[PBEsol] CuNO3 [R-3c, no. 167], silver-for-copper substitution (AgCu), 1 of 8 replaced: median energy of optical excitations = 1.481 eV
[rSCAN] ZrMoWO8 [Cm]: median energy of optical excitations = 6.892 eV